Compound; Space group; Case; Method; Remark; Result
Cu2ZnSnSe3S; Cm; electrons; r2SCAN + spin-orbit coupling; The undoped crystal's own electrons and holes change the coefficient by 10 μV/K or more up to 10¹⁸ per cm³ at 300 K, up to 10¹⁹ at 600 K and up to 10¹⁹ at 900 K, and the second set's often at heavier doping and lower temperature too. Those values hang on the gap, and on giving electrons and holes the same relaxation time. r2SCAN usually makes a gap too narrow. HSE06 gives these bands a gap of 0.68 eV; "Seebeck coefficient at 900 K (doping 1e+18 per cm³) -64 μV/K; Seebeck coefficient at 900 K (doping 1e+19 per cm³) -94 μV/K; Seebeck coefficient at 900 K (doping 1e+20 per cm³) -145 μV/K"
CoTaTe2 (cobalt tantalum telluride); P3m1; n-type conduction; HSE06 + spin-orbit coupling; -; "Seebeck coefficient at 900 K (doping 1e+18 per cm³) 41 μV/K; Seebeck coefficient at 900 K (doping 1e+19 per cm³) -336 μV/K; Seebeck coefficient at 900 K (doping 1e+20 per cm³) -406 μV/K; Seebeck coefficient at 900 K (doping 1e+21 per cm³) -215 μV/K"
SrBiF5 (strontium bismuth fluoride); C2/c; holes; r2SCAN + spin-orbit coupling; -; "Seebeck coefficient at 900 K (doping 1e+18 per cm³) 729 μV/K; Seebeck coefficient at 900 K (doping 1e+19 per cm³) 531 μV/K; Seebeck coefficient at 900 K (doping 1e+20 per cm³) 333 μV/K; Seebeck coefficient at 900 K (doping 1e+21 per cm³) 139 μV/K"
vacancy-ordered double perovskite Cs2HfI6; -; n-type conduction; r2SCAN + spin-orbit coupling; -; "Seebeck coefficient at 900 K (doping 1e+18 per cm³) -759 μV/K; Seebeck coefficient at 900 K (doping 1e+19 per cm³) -560 μV/K; Seebeck coefficient at 900 K (doping 1e+20 per cm³) -362 μV/K; Seebeck coefficient at 900 K (doping 1e+21 per cm³) -160 μV/K"
Ba2LaTaO6 (barium lanthanum tantalum oxide); R-3; n-type conduction; r2SCAN + spin-orbit coupling; -; "Seebeck coefficient at 900 K (doping 1e+18 per cm³) -776 μV/K; Seebeck coefficient at 900 K (doping 1e+19 per cm³) -577 μV/K; Seebeck coefficient at 900 K (doping 1e+20 per cm³) -379 μV/K; Seebeck coefficient at 900 K (doping 1e+21 per cm³) -183 μV/K"
MgSn2F6; P21/c; electrons; r2SCAN + spin-orbit coupling; -; "Seebeck coefficient at 900 K (doping 1e+18 per cm³) -715 μV/K; Seebeck coefficient at 900 K (doping 1e+19 per cm³) -517 μV/K; Seebeck coefficient at 900 K (doping 1e+20 per cm³) -321 μV/K; Seebeck coefficient at 900 K (doping 1e+21 per cm³) -138 μV/K"
Ba2Ga2SiO7; P21; holes; HSE06 + spin-orbit coupling; The holes are so heavy that they may hop rather than move in bands, which the calculation assumes; "Seebeck coefficient at 900 K (doping 1e+18 per cm³) 784 μV/K; Seebeck coefficient at 900 K (doping 1e+19 per cm³) 586 μV/K; Seebeck coefficient at 900 K (doping 1e+20 per cm³) 387 μV/K; Seebeck coefficient at 900 K (doping 1e+21 per cm³) 183 μV/K"
Sr3Al3NbSi2O14; P321; holes; r2SCAN + spin-orbit coupling; -; "Seebeck coefficient at 900 K (doping 1e+18 per cm³) 818 μV/K; Seebeck coefficient at 900 K (doping 1e+19 per cm³) 620 μV/K; Seebeck coefficient at 900 K (doping 1e+20 per cm³) 422 μV/K; Seebeck coefficient at 900 K (doping 1e+21 per cm³) 222 μV/K"
TlPt2Se3 (thallium platinum selenide); P-3m1; n-type conduction; HSE06 + spin-orbit coupling; -; "Seebeck coefficient at 900 K (doping 1e+18 per cm³) -413 μV/K; Seebeck coefficient at 900 K (doping 1e+19 per cm³) -503 μV/K; Seebeck coefficient at 900 K (doping 1e+20 per cm³) -312 μV/K; Seebeck coefficient at 900 K (doping 1e+21 per cm³) -128 μV/K"
AsOF3; P1; n-type conduction; r2SCAN + spin-orbit coupling; -; "Seebeck coefficient at 900 K (doping 1e+18 per cm³) -607 μV/K; Seebeck coefficient at 900 K (doping 1e+19 per cm³) -410 μV/K; Seebeck coefficient at 900 K (doping 1e+20 per cm³) -220 μV/K; Seebeck coefficient at 900 K (doping 1e+21 per cm³) -79 μV/K"
Mg2HgZnS4; I-42m; holes; HSE06 + spin-orbit coupling; -; "Seebeck coefficient at 900 K (doping 1e+18 per cm³) 778 μV/K; Seebeck coefficient at 900 K (doping 1e+19 per cm³) 579 μV/K; Seebeck coefficient at 900 K (doping 1e+20 per cm³) 382 μV/K; Seebeck coefficient at 900 K (doping 1e+21 per cm³) 194 μV/K"
K2NaAlP2; Ibam; holes; HSE06 + spin-orbit coupling; -; "Seebeck coefficient at 900 K (doping 1e+18 per cm³) 750 μV/K; Seebeck coefficient at 900 K (doping 1e+19 per cm³) 552 μV/K; Seebeck coefficient at 900 K (doping 1e+20 per cm³) 354 μV/K; Seebeck coefficient at 900 K (doping 1e+21 per cm³) 167 μV/K"
β-SeO2; Pmc21; holes; r2SCAN + spin-orbit coupling; -; "Seebeck coefficient at 900 K (doping 1e+18 per cm³) 799 μV/K; Seebeck coefficient at 900 K (doping 1e+19 per cm³) 601 μV/K; Seebeck coefficient at 900 K (doping 1e+20 per cm³) 404 μV/K; Seebeck coefficient at 900 K (doping 1e+21 per cm³) 217 μV/K"
Al(OH)2Cl·2H2O; C2/c; holes; r2SCAN + spin-orbit coupling; The holes are so heavy that they may hop rather than move in bands, which the calculation assumes; "Seebeck coefficient at 900 K (doping 1e+18 per cm³) 852 μV/K; Seebeck coefficient at 900 K (doping 1e+19 per cm³) 654 μV/K; Seebeck coefficient at 900 K (doping 1e+20 per cm³) 455 μV/K; Seebeck coefficient at 900 K (doping 1e+21 per cm³) 255 μV/K"
orthorhombic SiP; Cmc21; n-type conduction; r2SCAN + spin-orbit coupling; -; "Seebeck coefficient at 900 K (doping 1e+18 per cm³) -726 μV/K; Seebeck coefficient at 900 K (doping 1e+19 per cm³) -528 μV/K; Seebeck coefficient at 900 K (doping 1e+20 per cm³) -332 μV/K; Seebeck coefficient at 900 K (doping 1e+21 per cm³) -152 μV/K"
YOF; P21/c; holes; r2SCAN + spin-orbit coupling; -; "Seebeck coefficient at 900 K (doping 1e+18 per cm³) 862 μV/K; Seebeck coefficient at 900 K (doping 1e+19 per cm³) 663 μV/K; Seebeck coefficient at 900 K (doping 1e+20 per cm³) 465 μV/K; Seebeck coefficient at 900 K (doping 1e+21 per cm³) 266 μV/K"
HgC4N2H4Br2; C2/m; n-type conduction; HSE06 + spin-orbit coupling; -; "Seebeck coefficient at 900 K (doping 1e+18 per cm³) -711 μV/K; Seebeck coefficient at 900 K (doping 1e+19 per cm³) -513 μV/K; Seebeck coefficient at 900 K (doping 1e+20 per cm³) -317 μV/K; Seebeck coefficient at 900 K (doping 1e+21 per cm³) -136 μV/K"
Nb2Be17; R-3m; electrons; r2SCAN + spin-orbit coupling; The undoped crystal's own electrons and holes change the coefficient by 10 μV/K or more up to 10²¹ per cm³ at 300 K, up to 10²¹ at 600 K and up to 10²¹ at 900 K, and the second set's often at heavier doping and lower temperature too. Those values, of which some even have their sign reversed, hang on the overlap, and on giving electrons and holes the same relaxation time; "Seebeck coefficient at 900 K (doping 1e+18 per cm³) 11 μV/K; Seebeck coefficient at 900 K (doping 1e+19 per cm³) 11 μV/K; Seebeck coefficient at 900 K (doping 1e+20 per cm³) 11 μV/K; Seebeck coefficient at 900 K (doping 1e+21 per cm³) 16 μV/K"
Ca2HfO4; Pbam; electrons; HSE06 + spin-orbit coupling; -; "Seebeck coefficient at 900 K (doping 1e+18 per cm³) -599 μV/K; Seebeck coefficient at 900 K (doping 1e+19 per cm³) -402 μV/K; Seebeck coefficient at 900 K (doping 1e+20 per cm³) -213 μV/K; Seebeck coefficient at 900 K (doping 1e+21 per cm³) -78 μV/K"
BaAgNbS4 (barium silver niobium sulfide); P21/m; n-type conduction; HSE06 + spin-orbit coupling; -; "Seebeck coefficient at 900 K (doping 1e+18 per cm³) -816 μV/K; Seebeck coefficient at 900 K (doping 1e+19 per cm³) -617 μV/K; Seebeck coefficient at 900 K (doping 1e+20 per cm³) -419 μV/K; Seebeck coefficient at 900 K (doping 1e+21 per cm³) -219 μV/K"
RbGaCl4 (rubidium gallium chloride); Pnma; holes; r2SCAN + spin-orbit coupling; The holes are so heavy that they may hop rather than move in bands, which the calculation assumes; "Seebeck coefficient at 900 K (doping 1e+18 per cm³) 834 μV/K; Seebeck coefficient at 900 K (doping 1e+19 per cm³) 636 μV/K; Seebeck coefficient at 900 K (doping 1e+20 per cm³) 437 μV/K; Seebeck coefficient at 900 K (doping 1e+21 per cm³) 241 μV/K"
chalcopyrite GaAlN2; -; holes; r2SCAN + spin-orbit coupling; -; "Seebeck coefficient at 900 K (doping 1e+18 per cm³) 821 μV/K; Seebeck coefficient at 900 K (doping 1e+19 per cm³) 623 μV/K; Seebeck coefficient at 900 K (doping 1e+20 per cm³) 425 μV/K; Seebeck coefficient at 900 K (doping 1e+21 per cm³) 232 μV/K"
In2Se3; P-3m1; electrons; HSE06 + spin-orbit coupling; -; "Seebeck coefficient at 900 K (doping 1e+18 per cm³) -201 μV/K; Seebeck coefficient at 900 K (doping 1e+19 per cm³) -291 μV/K; Seebeck coefficient at 900 K (doping 1e+20 per cm³) -181 μV/K"
X2-Y2SiO5; -; holes; r2SCAN + spin-orbit coupling; -; "Seebeck coefficient at 900 K (doping 1e+18 per cm³) 788 μV/K; Seebeck coefficient at 900 K (doping 1e+19 per cm³) 590 μV/K; Seebeck coefficient at 900 K (doping 1e+20 per cm³) 391 μV/K; Seebeck coefficient at 900 K (doping 1e+21 per cm³) 192 μV/K"
Cd2BeO3 (cadmium beryllium oxide); Cmc21; n-type conduction; r2SCAN + spin-orbit coupling; -; "Seebeck coefficient at 900 K (doping 1e+18 per cm³) -467 μV/K; Seebeck coefficient at 900 K (doping 1e+19 per cm³) -275 μV/K; Seebeck coefficient at 900 K (doping 1e+20 per cm³) -112 μV/K"
Bi4Nb2O11 (bismuth niobium oxide); P-1; holes; HSE06 + spin-orbit coupling; The holes are so heavy that they may hop rather than move in bands, which the calculation assumes; "Seebeck coefficient at 900 K (doping 1e+18 per cm³) 782 μV/K; Seebeck coefficient at 900 K (doping 1e+19 per cm³) 583 μV/K; Seebeck coefficient at 900 K (doping 1e+20 per cm³) 385 μV/K; Seebeck coefficient at 900 K (doping 1e+21 per cm³) 184 μV/K"
CuPt2S4 (copper platinum sulfide); P2/m; holes; HSE06 + spin-orbit coupling; -; "Seebeck coefficient at 900 K (doping 1e+18 per cm³) 595 μV/K; Seebeck coefficient at 900 K (doping 1e+19 per cm³) 532 μV/K; Seebeck coefficient at 900 K (doping 1e+20 per cm³) 336 μV/K; Seebeck coefficient at 900 K (doping 1e+21 per cm³) 136 μV/K"
Ag2SiSe3; Cc; holes; HSE06 + spin-orbit coupling; -; "Seebeck coefficient at 900 K (doping 1e+18 per cm³) 756 μV/K; Seebeck coefficient at 900 K (doping 1e+19 per cm³) 558 μV/K; Seebeck coefficient at 900 K (doping 1e+20 per cm³) 360 μV/K; Seebeck coefficient at 900 K (doping 1e+21 per cm³) 161 μV/K"
CsLiBr2 (cesium lithium bromide); P4/nmm; holes; HSE06 + spin-orbit coupling; -; "Seebeck coefficient at 900 K (doping 1e+18 per cm³) 744 μV/K; Seebeck coefficient at 900 K (doping 1e+19 per cm³) 546 μV/K; Seebeck coefficient at 900 K (doping 1e+20 per cm³) 348 μV/K; Seebeck coefficient at 900 K (doping 1e+21 per cm³) 153 μV/K"
ScCl3 (scandium chloride); R-3; n-type conduction; HSE06 + spin-orbit coupling; -; "Seebeck coefficient at 900 K (doping 1e+18 per cm³) -855 μV/K; Seebeck coefficient at 900 K (doping 1e+19 per cm³) -657 μV/K; Seebeck coefficient at 900 K (doping 1e+20 per cm³) -458 μV/K; Seebeck coefficient at 900 K (doping 1e+21 per cm³) -257 μV/K"
Mg3Nb2O8 (magnesium niobium oxide); C2/m; holes; HSE06 + spin-orbit coupling; -; "Seebeck coefficient at 900 K (doping 1e+18 per cm³) 820 μV/K; Seebeck coefficient at 900 K (doping 1e+19 per cm³) 622 μV/K; Seebeck coefficient at 900 K (doping 1e+20 per cm³) 423 μV/K; Seebeck coefficient at 900 K (doping 1e+21 per cm³) 221 μV/K"
NaSrAs (sodium strontium arsenide); P-62m; n-type conduction; r2SCAN + spin-orbit coupling; -; "Seebeck coefficient at 900 K (doping 1e+18 per cm³) -460 μV/K; Seebeck coefficient at 900 K (doping 1e+19 per cm³) -274 μV/K; Seebeck coefficient at 900 K (doping 1e+20 per cm³) -149 μV/K"